Simulation summary

Calculations on an O atom (bonded to 3 In; 3.74 Å from the defect) at an O vacancy holding one H (charge +1; as H on metal; the missing O was bonded to 3 In; nearest metals In at 1.9 Å, In at 2.3 Å, In at 2.4 Å, In at 3.4 Å and In at 4.0 Å) in In2O3 in the amorphous phase with r2SCAN meta-GGA (remark: not checked against measurements; a learned potential made the glass; without the cell's charged background, about 0.2 eV higher per unit of positive charge; with the core hole its sign may differ) yield an initial-state O 1s core-level binding energy shift relative to the O average in the defect-free film of -0.41 eV and an initial-state O 1s core-level binding energy shift relative to the same atom in the defect-free structure of -0.01 eV.

Calculations on gaseous ReO2(NH2) (name: amidodioxorhenium) with r2SCAN-D4//ωB97X-D3(BJ) (remark: not checked against measurements) yield an ionization energy without geometry relaxation of 8.84 eV, an adiabatic ionisation potential (AIP) of 8.74 eV, an electron affinity at the fixed neutral geometry of 0.70 eV, an adiabatic electron affinity EA_ad of 1.45 eV and a vertical detachment energy of the anion of 2.09 eV.

With r2SCAN+rVV10, we obtain for an F atom (in F3W; bonded to W, and to Ru of the surface; one of 2 alike) of the adsorbed product of the step WF4* → WF3* + F* (earlier: WF6 dissociates at its bond to F, then the fragment gives F to the face) on Ru(0001) (clean surface) (coverage 0.99 × 10¹⁴ cm⁻²) (remark: the product may have lower forms) a length of the F–W bond of 1.96 Å, a F(adsorbate)-Ru(surface) bond distance of 2.22 Å and a Δz above the uppermost heavy atom of the adsorbate-free surface of 2.2 Å.

Calculations on perovskite-type SrTiO3 in which lanthanum replaces 1 of the strontium atoms and gallium replaces 1 of the titanium atoms in 8 formula units (space group P1, single quasi-random configuration, relaxed stress-free cell) with r2SCAN+rVV10 (remark: not checked against measurements; its symmetry isn't settled) yield an average bond length at the Ga sites of 1.977 Å, a shortest nearest-neighbour bond length at Ga sites of 1.969 Å, an ECN of Ga of 6, a Δr_max(Ga) from the ideal site of 0.02 Å and a Δr_max(O) from the ideal site of 0.29 Å.

With HSE06 on r2SCAN+rVV10 geometries, we obtain for the (21-30)-oriented 180° domain wall in ZnS with the wurtzite structure (IDB* structure, kink-kink separation 2.5 cells, kink-mediated wall motion using the existing kinks, ε_biax = +4% (⊥ polar axis)) (remark: not checked against measurements; small changes of the gap are unreliable) a calculated electronic band gap (of a single domain, on the supercell's k-mesh) of 3.0 eV, a calculated electronic band gap (with the walls, on the supercell's k-mesh) of 3.0 eV, a VBM shift relative to a single domain of 0.02 eV and a conduction band offset relative to a single domain of 0.01 eV.

With HSE06 on r2SCAN geometries, we obtain for a Zn atom (bonded to 4 O and 1 H; to 4 O without the defect; 1.94 Å from the defect) at an O vacancy holding one H (charge -1; as H on metal; the missing O was bonded to 1 In, 2 Ga and 1 Zn; nearest metals Zn at 1.6 Å, In at 2.0 Å, Ga at 2.3 Å, In at 3.2 Å and Ga at 3.4 Å) in InGaZnO4 (amorphous, low density, 5.24 g/cm³) (remark: such values missed their lab check; a learned potential made the glass; it may ionize in a larger cell; metals trap two of the electrons, and in HSE06 such forms are almost never as stable as charge +1) a C_Q(⁶⁷Zn) of 39.5 MHz.

With ωB97M-V/C-PCM//B3LYP-D4 with no outer waters, we obtain for [La(H2O)9]³⁺(aq) + C6H4O2²⁻(aq) ⇌ [La(C6H4O2)(H2O)7]⁺(aq) + 2 H2O (ligand, in any protonation state: catecholate) (remark: the same calculation in ωB97M-V/SMD missed its lab check) a log10 of the stability constant at 25 °C of 34.3.

Calculations on a nitrogen substitutional on oxygen in ferroelectric orthorhombic HfO2 (ground-state configuration in each charge state) with DD-r2SCAN (remark: not checked against measurements) yield an Ω_rel for q = +1 with E_F at the valence-band maximum of 4.6 Å3, a trace of the relaxation volume tensor for q = +1, E_F at the CBM of 6.4 Å3, a change in formation energy per unit tensile biaxial strain in the (001) plane for charge state +1 with the Fermi level at the valence band maximum of -44 meV/% and a strain derivative of the defect formation energy under uniaxial tension along [100], charge state +1, Fermi level at the VBM of 28 meV/%.

Calculations on a two-atom system of uncharged N and Sc in free space (for the lowest-energy unrestricted determinant found) with scalar-relativistic r2SCAN yield a ⟨S**2⟩ at r = 0.1 Å of 2.00, a ⟨S**2⟩ at r = 0.125 Å of 1.00, a ⟨S**2⟩ at r = 0.15 Å of 1.00, a ⟨S**2⟩ at r = 0.2 Å of 1.00, a ⟨S**2⟩ at r = 0.25 Å of 1.00 and a ⟨S**2⟩ at r = 0.3 Å of 1.00.

Calculations on copper diffusion by exchange with a vacancy in RuTi (Pm-3m) (replacing ruthenium, with a ruthenium-site vacancy as its partner) with r2SCAN meta-GGA (remark: not checked against measurements; an upper bound; activation energies built on it missed their lab check) yield a barrier to long-range 3D migration of 4.06 eV and a highest saddle-point energy for solute jumps, relative to the most stable solute–vacancy pair of 3.39 eV.

Calculations on the gas-phase reaction In(acac) → In + acac (acac: acetylacetonato) with PBE0-D3(BJ) yield an In-O bond distance to the departing ligand in the reactant complex of 2.236 Å, an overall Wiberg-Mayer bond order between the leaving ligand and the rest of the complex of 0.85, a sum of Bader atomic charges over the leaving ligand in the reactant of -0.76 e and an electronic bond dissociation energy without fragment relaxation of 446 kJ mol⁻¹.

With PBE0-D4//rev-vdW-DF2, we obtain for solid Ru(C10H18N2P)2(nbd) (C10H18N2P has SMILES CC(C)(C)c1n[n-]c(C(C)(C)C)p1) (molecular crystal, space group P-1, 2 formula units per primitive cell, an ordered model of a disordered crystal) (remark: the same calculation in rev-vdW-DF2 missed its lab check on differences between like compounds) a ΔE_sub (static, no vibrations) of 134.4 kJ mol⁻¹, an estimated sublimation enthalpy ΔH_sub at 298 K (static ΔE_sub − 2RT) of 129.5 kJ mol⁻¹ and a van der Waals (D4) contribution to the static-lattice sublimation energy of 163.2 kJ mol⁻¹.

Calculations on gaseous NHBr2 with PBE0-D3(BJ) yield a d_N-H (central atom-ligand bond) of 1.019 Å, a d_N-Br (central atom-ligand bond) of 1.891 Å, an IAO charge on the central N of -0.56 e and a q_Bader(N), central atom of -0.69 e.

Calculations on the reaction [C5HF6O2]* + HfCl4 → Cl* + [C5HF6O2]HfCl3 at a full inhibitor layer of hexafluoroacetylacetone (enol) (bound by Hhfac + NH2* → C5HO2F6* + NH3; 1.7 per nm²) on a-Si3N4 with 4.3 NH2/nm² and 4.3 NH/nm² (lateral cell area 1.16 nm², under 10 Pa of gas) with transition-state theory on r2SCAN+rVV10 (remark: not checked against measurements; its edge-sharing tetrahedra may be unusually reactive; one patch of a glass that a learned potential made; the slab has a lower form; with estimated vibrations) yield a log10 of the prefactor of the reaction from the adsorbed state in s⁻¹ at 250 °C of 14.1 and a log10[k(250 °C)/s⁻¹] for the adsorbed precursor state reacting of -4.0.

Calculations on the reaction O-H* + HfCl4 → O-HfCl3* + HCl at a full inhibitor layer of trimethoxy(propyl)silane (bound by Si(nPr)(OMe)3 + H* → SiC5H13O2* + CH4O; 2.8 per nm²), less one molecule per cell, on amorphous SiO2 surface bearing 4.1 OH groups per nm² (simulation cell cross-section 1.45 nm²) with ωB97M-V//r2SCAN+rVV10 (remark: not checked against measurements; an unconfirmed saddle; one patch of a glass that a learned potential made; the slab has a lower form) yield an energy of the transition state with respect to the separated reactants of -0.84 eV, an activation energy E_a referenced to the adsorbed state of 0.53 eV and a transition-state destabilization by the inhibitor (positive if raised), inhibited minus uninhibited surface at their respective best sites of -0.12 eV.

Calculations on the reaction In* + 3 F* + 3 SiI4(g) → In vacancy + InI3(g) + 3 SiFI3(g) at a top In atom (originally bonded to 6 F) on InF3 surface with (01-12) orientation (1.17 nm^2 surface supercell) with ωB97M-V//r2SCAN+rVV10 (remark: r2SCAN+rVV10 missed its lab check on which materials etch) yield an energy change of the overall reaction per etched atom of 0.24 eV.

With LAK on r2SCAN geometries, we obtain for an In atom (bonded to 6 O at 2.05 to 2.23 Å) in amorphous In-Ga-Zn oxide (In:Ga:Zn = 3:1:2) (defect-free, quenched sample 3) (remark: such values missed their lab check, which had only other elements; a learned potential made the glass) a C_Q(¹¹⁵In) of -177 MHz.

With HSE06-D3(BJ)//r2SCAN+rVV10, we obtain for the reaction O-H* + WF6 → O-WF5* + HF at a full inhibitor layer of aniline (bound by aniline + OH* → C6H6N* + H2O; 4.5 per nm²) on amorphous Al2O3 with 7.2 OH per nm² (1.11 nm² cell) (remark: not checked against measurements; a higher saddle may lie on the way; an unconfirmed saddle; one patch of a glass that a learned potential made; the slab has a lower form) an energy of the transition state with respect to the separated reactants of 2.41 eV, an activation energy E_a referenced to the adsorbed state of 2.70 eV and a transition-state destabilization by the inhibitor (positive if raised), inhibited minus uninhibited surface at their respective best sites of 3.11 eV.

Calculations on a silicon dangling bond back-bonded to three nitrogen atoms near the interface of Si3N4 on polar Al0.25Ga0.75N faces (5.1 Å into the amorphous Si3N4 from interface 2, the N face, (000-1), of Al0.25Ga0.75N against Si3N4, total charge +1, reaction: Si-H + H on an anion → bare Si + H2) with r2SCAN meta-GGA (remark: one path at one site in one model; the H2 is bound to the site; the reactants have a lower arrangement; not checked against measurements) yield an energy of the initial configuration referenced to the lone neutral dangling bond, a free H2 molecule and a hole at the Al0.25Ga0.75N VBM of -2.75 eV.

With RPBE//rev-vdW-DF2, we obtain for the reaction IrH(PF3)* → IrH* + PF3* on Si-terminated IrSi(011) (axes b < a < c) (remark: this method puts whole depositions too far uphill) a reaction energy with each species adsorbed separately of 1.14 eV.

With rev-vdW-DF2//r2SCAN+rVV10, we obtain for the etch step *ReF3 + *F → ReF4(g) (the Re is an adatom, and takes F from the terrace) on Re(0001) with 1.0×10¹⁴ cm⁻² F adsorbed on the terrace (1.05 nm^2 surface supercell) (remark: not checked against measurements; a higher saddle may lie on the way; the open-shell product is less sure) a largest cumulative energy rise from any state to a later one on the reaction and desorption pathway of 4.23 eV.

With r2SCAN-D4/SMD//B3LYP-D4, we obtain for the reaction of the SiO2 model cluster Si(OH)3-OSiH3 with OH⁻ and N(CH3)4⁺ in water that breaks the Si–O bond (reactants plus 3 explicit H2O, preformed etchant complex conc. 1 M, associative mechanism) (remark: this method missed its lab check) a Gibbs free energy of activation ΔG‡ at 25 °C for the greatest climb from the reactants or any previously reached minimum of 53.4 kJ mol⁻¹ and a log10 of the per-bond transition state theory rate in s⁻¹ at 25 °C with 1 M preformed etchant complex of 3.4.

Calculations on CH3OH adsorbed on the N/Ti-terminated TiN(100) surface with rev-vdW-DF2 yield a shortest O-Ti distance (adsorbate O, surface Ti) of 2.27 Å, a C–H bond length in the adsorbate of 1.10 Å, a C–O bond length in the adsorbate of 1.44 Å and an O–H bond length in the adsorbate of 0.98 Å.

With DFT (PBEsol), we obtain for diffusion of the Ni vacancy along the Σ3 (111)[1-10] symmetric tilt grain boundary in fluorite NiSi2 (remark: not checked against measurements) a point-defect segregation energy from bulk NiSi2 (negative if exothermic) of -0.09 eV.